r²SCAN predicts that orthorhombic LaRhAl<sub>4</sub> in Pmma has a ⟨ε<sub>2</sub>^inter⟩ (800–2500 nm) of 28.
r²SCAN gives MoPd6Sn in P4/mmm a ⟨ε<sub>2</sub>^inter⟩ (800–2500 nm) of 46.
r²SCAN gives hexagonal Zr<sub>3</sub>PtCu<sub>2</sub>Al<sub>3</sub> in P-62m a ⟨ε<sub>2</sub>^inter⟩ (800–2500 nm) of 35.
r²SCAN gives orthorhombic Sc<sub>4</sub>GaO in Cmcm a ⟨ε<sub>2</sub>^inter⟩ (800–2500 nm) of 24.
r²SCAN gives monoclinic Hf<sub>4</sub>NiGe<sub>4</sub> in C2/m a ⟨ε<sub>2</sub>^inter⟩ (800–2500 nm) of 29.
r²SCAN predicts that tetragonal Ru<sub>2</sub>Pt in I4/mmm has a ⟨ε<sub>2</sub>^inter⟩ (800–2500 nm) of 91.
r²SCAN+rVV10 predicts that monoclinic BaPtAs<sub>2</sub> in P2/m has a ⟨ε<sub>2</sub>^inter⟩ (800–2500 nm) of 5.3.
r²SCAN predicts that tetragonal Pt<sub>2</sub>CdZn in P4/mmm has a ⟨ε<sub>2</sub>^inter⟩ (800–2500 nm) of 14.